{"compound": "chalcopyrite zinc germanium arsenide", "system": "vanadium-for-Zn substitution", "method": "r2SCAN with HSE06 band edges", "FWHM at 300 K of the luminescence from hole capture by a centre of charge 0 [eV]": 0.22}
{"compound": "Bi3Ca5O12 (0001)", "space_group": "P-62m", "system": "terminated by BiO2 (out of Bi3O6), with Ca5O6 beneath", "method": "DFT-r2SCAN", "work function [eV]": 4.82}
{"compound": "indium(III) bromide (InBr3)", "space_group": "R-3", "system": "Mg-for-In substitution (Mg_In)", "method": "DFT-HSE06", "remark": "further charges may be stable", "(1−/0) acceptor level above the valence band [eV]": 0.85, "(1−/0) acceptor level below the conduction band [eV]": 2.95}
{"compound": "CsS2Sm (10-14)", "space_group": "R-3m", "system": "S-terminated, with CsSm beneath, from the bulk band edges", "method": "DFT-HSE06", "remark": "4f levels left out", "IP [eV]": 5.04}
{"compound": "P2Sr", "space_group": "P2_1/c", "system": "neutral vacancy on the Sr sublattice (V_Sr), 2a position, fractional coordinates 0, 0, 0, strontium-rich environment", "method": "DFT-r2SCAN", "formation enthalpy [eV]": 4.10}
{"compound": "silver tantalate (AgTaO3)", "space_group": "R-3c", "system": "vacancy on the O sublattice (V_O)", "method": "r2SCAN with HSE06 band edges", "remark": "further charges may be stable", "zero-phonon line energy E_ZPL for capture of a hole by the defect with charge 0 [eV]": 2.64, "relaxation energy for hole capture in charge state 0 [eV]": 0.77, "mean phonon energy ħω for hole capture at q = 0 [meV]": 45, "S (Huang–Rhys, lower bound) for h⁺ capture at q = 0": 17.4, "classical activation barrier to radiationless hole capture at a centre of charge 0 [eV]": 1.12, "vertical emission energy for radiative hole capture by the 0 state [eV]": 1.86}
{"compound": "Hf3N8Y5 (01-12)", "space_group": "R-3m", "system": "terminated by 2 N, with Y3Hf beneath and, on the other side, Y2Hf2N4-terminated, with 2 N beneath", "method": "DFT-r2SCAN", "average surface energy of the two slab faces [J m⁻²]": 1.35, "isotropic part of the mean tensile surface stress [N/m]": 2.9}
{"compound": "Zn4SeS3", "space_group": "P-43m", "system": "S on Zn's site", "method": "DFT-HSE06", "(1+/2+) double donor level above the valence band [eV]": 0.22, "(1+/2+) double donor level below the conduction band [eV]": 2.84, "(0/1+) donor level above the valence band [eV]": 0.74, "(0/1+) donor level below the conduction band [eV]": 2.32, "(1−/0) acceptor level above the valence band [eV]": 1.87, "(1−/0) acceptor level below the conduction band [eV]": 1.19}
{"compound": "corundum alumina", "system": "Ge_i diffusion, neutral charge state", "method": "DFT-HSE06", "(0 0 1) in-plane migration barrier [eV]": 1.92}
{"compound": "Ba3O7Ru", "space_group": "P4/mbm", "method": "DFT-r2SCAN", "theoretical VBM–CBM gap [eV]": 0.00}
{"compound": "CuKS3Zr", "space_group": "Cmcm", "system": "Cu antisite on the Zr site (Cu_Zr)", "method": "r2SCAN with HSE06 band edges", "unpaired electron number in the q = -1 state": 0.00, "unpaired electron number in the q = -2 state": 1, "unpaired electron number in the q = -3 state": 0.00}
{"compound": "cubic barium zirconate", "system": "vacancy on the O sublattice (V_O)", "method": "DFT-HSE06", "remark": "further charges may be stable", "(1+/2+) double donor level above the valence band [eV]": 3.35, "(1+/2+) double donor level below the conduction band [eV]": 1.33, "(0/1+) donor level above the valence band [eV]": 4.23, "(0/1+) donor level below the conduction band [eV]": 0.46}